Within hybrid DFT (HSE06), AgZn2AlSe4 (I-42m) is found to have a calculated least direct gap of 2.22 eV and a calculated band gap with spin-orbit coupling of 2.14 eV.